Computed values

short-circuited W(110)/Hf<sub>0.5</sub>Zr<sub>0.5</sub>O<sub>2</sub>(001)/W(110) capacitor with a polar Pca2_1 film, 8 cation planes thick, ordered alloy, bcc W strained to fit the film, abrupt single-domain model, polarization counted from cubic fluorite, polarized from bottom to top, with one added O atom between cation planes 1 and 2 from the bottom, one per 79 Å², neutral cell; PBEsol with a finer k-mesh on r²SCAN+rVV10 geometries (remark: not checked against measurements); uncorrected formation energy of the extra O referenced to O<sub>2</sub> at 0 K -0.95 eV